1. La(111)/B-terminated YB2(0001) interface: r2SCAN+rVV10 work of separation 4.37 J/m², work of adhesion (at most twice the metal's surface energy) 1.70 J/m², contact angle 0 degrees, spacing 1.95 Å
2. Pd(111)/Ta2O5(111) interface: r2SCAN+rVV10 (remark: this method failed a lab check: a work of adhesion's change between two substrates) work of separation 1.07 J/m², work of adhesion (at most twice the metal's surface energy) 1.07 J/m², contact angle 116 degrees
3. Ni4B3 on InGaP2(001): r2SCAN with HSE06 band edges (remark: this method failed its lab check) electron barrier 0.71 eV, hole barrier 1.02 eV
4. δ-Ni2Si(001) deposited on ε-GaSe(0001): r2SCAN+rVV10 shortest distance across 2.40 Å, interface dipole 0.48 eV
5. C15 YRh2(100) deposited on perovskite CaSnO3(100): r2SCAN+rVV10 (remark: this method failed a lab check: work of separation) work of separation 2.82 J/m²
6. tetragonal CoSn2(110) deposited on tetragonal SrTiN2(001): r2SCAN+rVV10 (remark: this method failed a lab check: work of separation) work of separation 1.00 J/m²
7. ZrNi3/AlN(10-10) contact: r2SCAN interface energy 1.55 J/m²
8. P-6m2 WN(0001) on P21/c La2SiO5(100): r2SCAN+rVV10 with HSE06 band edges (remark: this method failed a lab check: a barrier's change between two metals on one substrate) electron barrier 2.10 eV, hole barrier 4.14 eV
9. tetragonal InGaSb2(001) [zincblende (100)]/chalcopyrite ZnSnSb2(100), fit 3: r2SCAN+rVV10 (remark: not checked against measurements) valence offset (film less substrate) -0.06 eV, conduction offset (film less substrate) -0.26 eV
10. Pm-3m SrZrO3(110) on P63/mmc CaIn2P2(10-10): r2SCAN+rVV10 work of separation 0.49 J/m², shortest distance across 2.20 Å, interface dipole -0.52 eV
11. monoclinic Sr2B2O5(001)/cubic La2Hf2O7(110): r2SCAN+rVV10 with HSE06 band edges valence offset (film less substrate) 0.06 eV, conduction offset (film less substrate) 0.32 eV
12. PbFI on SnSe2: r2SCAN+rVV10 with HSE06 band edges (remark: this method failed a lab check: barrier for holes) hole barrier from the lower sheet into the upper 0.428 eV
13. cubic InP(110)/cubic CdS(110): r2SCAN+rVV10 with dielectric-dependent hybrid r2SCAN band edges (remark: this method missed its lab check) conduction offset (film less substrate) 0.06 eV [lab value: the interface of CdS with InP: conduction band offset = 0.56 eV (InP's edge is the higher)]
14. tetragonal W5Si3(110) deposited on TiO2(100) [P42/mnm]: r2SCAN+rVV10 (remark: this method failed a lab check: work of separation) work of separation 1.64 J/m²
15. largely disordered CaW/a-HfO2, interfacial oxygen 2 nm⁻²: r2SCAN (remark: a learned potential made the glass; this method failed its lab check) effective work function 3.429 eV
16. W(110)/MgO(110) interface: r2SCAN+rVV10 with HSE06 band edges electron barrier 2.45 eV
17. PdSi on 4H-SiC(0001): r2SCAN interface energy 1.52 J/m²
18. Hf5Ge3/BAs(001) contact: r2SCAN with HSE06 band edges (remark: this method failed its lab check) electron barrier 1.12 eV, hole barrier 0.64 eV
19. L12 CuAu3(100)/cubic BaSnO3(100) contact: r2SCAN+rVV10 with HSE06 band edges (remark: this method failed a lab check: a barrier's change between two metals on one substrate) electron barrier -0.05 eV, hole barrier 2.64 eV
20. AlP0.125As0.875/Ga0.9375In0.0625As on a (001) GaAs substrate: HSE06+SOC electron barrier from the first layer into the second -0.123 eV, hole barrier from the first layer into the second -0.660 eV, calculated first layer's gap 1.974 eV, calculated second layer's gap 1.191 eV
21. monolayer MoSeS stacked on monolayer MoS2: r2SCAN+rVV10 with HSE06 band edges (remark: this method failed a lab check: barrier for holes) hole barrier from the lower sheet into the upper 0.062 eV
22. tetragonal Si3Ge(112) [diamond structure (110)]/cubic GaSb(110): r2SCAN+rVV10 with HSE06 band edges valence offset (film less substrate) 0.11 eV, conduction offset (film less substrate) 0.32 eV
23. Nb3Ba/a-Al2O3: r2SCAN with HSE06 band edges (remark: a learned potential made the glass; doubtful) hole barrier 5.152 eV
24. crystalline NbTc/a-HfO2: r2SCAN (remark: a learned potential made the glass) work function of the parted electrode 4.344 eV, unrelaxed work of separation 3.301 J/m²
25. Zn0.125Cd0.875S0.5Te0.5/In0.1875Ga0.8125As0.1875Sb0.8125 on a (110) GaSb substrate: HSE06+SOC hole barrier from the first layer into the second -1.060 eV, calculated first layer's gap 1.378 eV, calculated second layer's gap 0.342 eV
26. Pnma SrNbO3(010) on Fd-3m Si(100): r2SCAN+rVV10 (remark: this method failed a lab check: work of separation) work of separation 2.28 J/m²
27. orthorhombic SrRuO3(010) deposited on orthorhombic Sr3P4(110): r2SCAN+rVV10 (remark: this method failed a lab check: work of separation) work of separation 2.59 J/m²
28. a-Ho0.7Ga0.3O1.5/4H-SiC insulator-semiconductor interface: r2SCAN with hybrid band edges (remark: a learned potential made the glass; 4f levels left out) hole barrier 2.341 eV
29. a-Lu2O3/GaAs insulator-semiconductor interface: r2SCAN (remark: a learned potential made the glass; this method failed its lab check) insulator density 9.266 g/cm³, insulator's optical permittivity 3.665
30. P-4m2 Ga2AsP(112) [zincblende (110)] on Pnma YScO3(100): r2SCAN+rVV10 with HSE06 band edges valence offset (film less substrate) 3.14 eV, conduction offset (film less substrate) -1.40 eV
31. NiTi on amorphous HfSiO4: r2SCAN (remark: a learned potential made the glass; this method failed a lab check: effective work function on HfO₂) effective work function 3.963 eV
32. a-Si0.8P0.2O2.1/4H-SiC insulator-semiconductor interface: r2SCAN (remark: a learned potential made the glass) insulator density 2.182 g/cm³, insulator's optical permittivity 2.102